DFT results

RPBE gives GB diffusion of Sb in the Σ5 (310)[001] symmetric tilt GB of fcc Cu (remark: the same calculation in r2SCAN missed its lab check) an energy of substitutional Sb relative to the lowest-energy Sb configuration there of 0.00 eV, a relative energy of the substitutional Sb–vacancy pair on Cu sites, referenced to the most stable Sb state there of 0.23 eV and an E(Sb interstitial or interstitialcy) − E(most stable Sb state there) of 0.25 eV.